Computed values

* hydroxylated α-quartz SiO$_{2}$(0001) with 9.7 geminal silanols per nm², etch step (*O)2SiF2 + HF(g) + H2O(g) → (*O)SiF3 + *OH + H2O(g) (HF breaking the Si-O back bond, with H2O as the proton's relay), 1.44 nm² cell: rev-vdW-DF2//r²SCAN+rVV10 (remark: r2SCAN+rVV10 missed its lab check on barriers; a higher saddle may lie on the way; a lower path may exist; the saddle covers only a later part of the step; the saddle covers only part of the step) reverse activation barrier relative to the adsorbed products 0.51 eV